- Ti4Rh2Pt2CuAg3Al4 [I-42m]: PET-OMat-S (machine-learned potential) bulk modulus B0 150 GPa
- Cr₃Ta₄ [P6/mmm]: PET-OMat-S (machine-learned potential) bulk modulus B0 223 GPa
- Hf₂ZrSe₃S₃ [Cm]: rev-vdW-DF2 bulk modulus B0 35 GPa
- GaCuPdHf [F4̄3m]: DFT (PBEsol) bulk modulus B0 161 GPa
- Pb₃PdNi₂Lu₃ [P6̄2m]: SevenNet-l3i5 (machine-learned potential) bulk modulus B0 83 GPa
- ordered ZrW₀.₅Mo₁.₅ [R3̄m]: PET-OMat-S (machine-learned potential) bulk modulus B0 187 GPa
- CuLa₄O₇ [C2/m]: MACE-MPA-0 (machine-learned potential) bulk modulus B0 116 GPa
- LiSb₃O₄Cl₂ [Amm2]: DFT (PBEsol) bulk modulus B0 56 GPa
- Al₂CuAu₄Mg [R3̄m]: PET-OMAD-S (machine-learned potential) bulk modulus B0 121 GPa
- Al₆RhNi₂Co₂Ru [Pmm2]: r2SCAN meta-GGA bulk modulus B0 190 GPa
- Hg₃CdSe₃Te [R3m]: DFT (PBEsol) bulk modulus B0 48 GPa
- Lu₂BaO₄ [Fd3̄m]: DFT (PBEsol) bulk modulus B0 119 GPa
- AgPt₈ [P3̄1m]: DFT (PBEsol) bulk modulus B0 267 GPa
- V7Ge [I4/mmm]: DFT (PBEsol) bulk modulus B0 195 GPa
- PtCo₂Rh [I4̄m2]: SevenNet-0 (machine-learned potential) bulk modulus B0 232 GPa
- InCdSbS [R3m]: DFT (PBEsol) bulk modulus B0 47 GPa
- Cu₃PtYLa₃ [Pmm2]: DFT (PBEsol) bulk modulus B0 61 GPa
- H8N2IBr [P4mm]: PET-MAD-S 1.6+D3(BJ) (machine-learned potential) bulk modulus B0 15 GPa
- K2MgSnTe4 [I-42m]: r2SCAN meta-GGA bulk modulus B0 19 GPa
- La₂Cu₂GeSn [P6̄m2]: PET-MAD-S 1.6 (machine-learned potential) bulk modulus B0 67 GPa
- Zr3Pt4Si4 [Immm]: DFT (PBEsol) bulk modulus B0 202 GPa
- YbCs₂Br₄ [I4/mmm]: r2SCAN meta-GGA bulk modulus B0 18 GPa
- SnSeO₅ [C2/c]: DFT (PBEsol) bulk modulus B0 55 GPa
- PtCo₂Mo [I4̄m2]: MACE-MPA-0 (machine-learned potential) bulk modulus B0 257 GPa